[HSE06-D3(BJ)//r2SCAN+rVV10 with a ωB97M-V cluster correction] Si(100)-(2×1), with one H on each dimer atom, etch step H2O2(g) → H2O (near the surface, with no covalent bond to it) + O (on its neighbour Ge and a further Si), with the surface's Ge-Si parted (the first reaction of H2O2 near the Si-Ge back bond of (*Ge)(*Si)(*SiH)SiH; Ge in place of one of the site's Si neighbours), 1.18 nm² cell (remark: not checked against measurements): ΔE_ads before reaction (negative if bound) = -0.27 eV, energy of the product relative to the separated reactants = -4.26 eV
[r2SCAN+rVV10] clean AlN (11-20), reaction Mg(C5H5)2(g) → MgC5H5* + C5H5* (dissociative adsorption; MgC5H5 goes to the N atom and C5H5 to the Al atom) at two top atoms that surface each other across a trough (bare Al and bare N), A = 1.07 nm² per surface cell (remark: not checked against measurements; crowded by its periodic images): adsorption energy of the reactant before it reacts (negative values mean binding) = -1.98 eV
[ωB97M-V//r2SCAN+rVV10 with a CCSD(T) cluster correction] amorphous SiO₂ with a free OH coverage of 1.4 per nm², ligand transfer O* + SO2Cl2 → O-SO2Cl* + Cl*, which hands Cl to a top Si atom (originally bonded to 4 O), surface area of 1.45 nm² per cell (remark: not checked against measurements; one patch of a glass that a learned potential made; the site is in a strained three-membered ring; the surface is metastable, as it has a lower form): ΔE_ads before reaction (negative if bound) = -0.68 eV, energy of the product relative to the separated reactants = -1.57 eV
[r2SCAN+rVV10] β-Si₃N₄(0001) with a mixed termination of 6.0 NH₂ nm⁻² and 6.0 NH nm⁻², etch step (*N)2SiF2 + H2S(g) → (*N)SiF2(SH) + *NH (H2S breaking the Si-N back bond; once the site has reacted with 1 HF; the site also has a dative bond to *NH2), simulation cell of 1.50 nm² (remark: not checked against measurements): ΔE_ads prior to reaction (< 0 when bound) = -0.42 eV, energy change on forming the product from the separated reactants = 0.05 eV
[r2SCAN+rVV10] pristine Rh(111) surface, etch step CHF3(g) → CHF2 (on 1 Rh) + F (on 1 Rh) (CHF3 breaking its C-F bond), surface area of 0.99 nm² per cell (remark: not checked against measurements; r2SCAN+rVV10's magnetism here may be an artefact): ΔE_ads before reaction (negative if bound) = -0.30 eV, energy of the product relative to the separated reactants = -0.35 eV
[r2SCAN+rVV10] bilayer-stepped 4H-SiC(0001):H surface, reaction Al(CH3)3(g) + H* → Al(CH3)2* + CH4(g) (exchange with a surface group; the two bonds swap partners) at a surface C atom at a step's edge, A = 2.62 nm² per surface cell (remark: not checked against measurements): adsorption energy of the reactant before it reacts (negative values mean binding) = -0.49 eV, reaction energy with both reactants and products at infinite separation = -0.64 eV, reaction energy from separated reactants to adsorbed products, before desorption = -0.75 eV, E_des of the gaseous product = 0.11 eV
[RPBE//r2SCAN+rVV10] Cl-covered Si(001)-2×1, reaction AsH3(g) + Cl* → AsH2* + HCl(g) (exchange with a surface group; the two bonds swap partners) at a surface Ge atom next to Ge, 2.36 nm² cell (remark: not checked against measurements): adsorption energy of the reactant before it reacts (negative values mean binding) = 0.07 eV, reaction energy with both reactants and products at infinite separation = 0.10 eV, reaction energy from separated reactants to adsorbed products, before desorption = 1.07 eV
[rev-vdW-DF2//r2SCAN+rVV10] Si₀.₂₅Ge₀.₇₅(001)-(2×1):H, with the reaction site excluded from the H coverage, reaction SiH2Cl2(g) → SiH2Cl* + Cl* (dissociative adsorption) at the two atoms of one dimer (bare Si and bare Si), A = 2.51 nm² per surface cell (remark: not checked against measurements; one random arrangement of the alloy): adsorption energy of the reactant before it reacts (negative values mean binding) = -0.40 eV, E(product) − E(separated reactants) = -2.13 eV
[RPBE//r2SCAN+rVV10] Ge(001)-(2×1) with all other surface sites capped by H, reaction H2O(g) → OH* + H* (dissociative adsorption) at the two atoms of one dimer (bare Ge and bare Ge), A = 2.56 nm² per surface cell (remark: not checked against measurements): adsorption energy of the reactant before it reacts (negative values mean binding) = -0.21 eV, E(product) − E(separated reactants) = -0.77 eV
[rev-vdW-DF2//r2SCAN+rVV10] clean GaN (10-10), reaction NH2N(CH3)2(g) → NH2* + N(CH3)2* (dissociative adsorption; NH2 goes to the N atom and N(CH3)2 to the Ga atom) at two top atoms that surface each other across a trough (bare Ga and bare N), A = 1.32 nm² per surface cell (remark: not checked against measurements): adsorption energy of the reactant before it reacts (negative values mean binding) = -2.10 eV, E(product) − E(separated reactants) = -1.31 eV
[r2SCAN+rVV10] hydroxylated β-Ga2O3(010), with 5.8 terminal OH and 5.8 bridging OH per nm², etch step HBr(g) → Br (on 1 Ga) + H (on 1 OH) (HBr splitting its H-Br bond, starting over Ga and O), simulation cell of 1.37 nm² (remark: not checked against measurements): ΔE_ads prior to reaction (< 0 when bound) = -0.36 eV, energy change on forming the product from the separated reactants = -1.29 eV, energy of the same dissociation (from the separated reactants to its lowest product found, which may be bonded otherwise than in the equation) = -1.45 eV
[HSE06-D3(BJ)//r2SCAN+rVV10] otherwise hydrogen-covered Si₀.₇₅Ge₀.₂₅(001)-(2×1) surface, epitaxially strained to the Si lattice parameter (−1.0%), reaction SiHCl3(g) → SiHCl2* + Cl* (dissociative adsorption; SiHCl2 goes to the Ge atom and Cl to the Si atom) at the two atoms of one dimer (bare Si and bare Ge), A = 2.36 nm² per surface cell (remark: not checked against measurements; one random arrangement of the alloy): adsorption energy of the reactant before it reacts (negative values mean binding) = -0.54 eV, E(product) − E(separated reactants) = -2.38 eV
[HSE06-D3(BJ)//r2SCAN+rVV10] clean a-InGaZnO₄ slab, reaction H2S → SH* + H* (dissociative adsorption), in-plane supercell area of 1.16 nm² (remark: not checked against measurements; one patch of a glass that a learned potential made): ΔE_ads of the pre-reaction complex (negative when bound) = -1.10 eV, E(product) − E(separated reactants) = -2.14 eV, reaction energy (from the separated reactants to the product, at the best site found) = -2.35 eV
[rev-vdW-DF2//r2SCAN+rVV10] hydroxyl-covered α-Al₂O₃(0001) surface bearing 15.3 bridging OH groups nm⁻², reaction O-H* + GaMe3 → O-GaMe2* + CH4 (first ligand exchange), A = 1.37 nm² per surface cell (remark: not checked against measurements): adsorption energy of the reactant before it reacts (negative values mean binding) = -0.98 eV, reaction energy with both reactants and products at infinite separation = -0.98 eV, reaction energy from separated reactants to separated products, best site found = -1.35 eV, reaction energy from separated reactants to adsorbed products, before desorption = -1.16 eV, E_des of the gaseous product = 0.17 eV
[HSE06-D3(BJ)//r2SCAN+rVV10] clean 2×1-reconstructed Si(001) surface with one Sn atom at the nearest like surface site to which the reaction site is not bonded, reaction PH3(g) → PH2* + H* (dissociative adsorption) at the two atoms of one dimer (bare Si and bare Si), A = 2.36 nm² per surface cell (remark: not checked against measurements; the adsorbed state is at another site): adsorption energy of the reactant before it reacts (negative values mean binding) = -1.54 eV
[HSE06-D3(BJ)//r2SCAN+rVV10] hydroxylated monoclinic HfO₂(001) with 7.6 bridging OH/nm², reaction O-H* + AlMe2Cl → O-AlMeCl* + CH4 (first ligand exchange), A = 1.06 nm² per surface cell (remark: not checked against measurements): adsorption energy of the reactant before it reacts (negative values mean binding) = -2.40 eV, reaction energy with both reactants and products at infinite separation = -3.96 eV, reaction energy from separated reactants to adsorbed products, before desorption = -4.24 eV, E_des of the gaseous product = 0.28 eV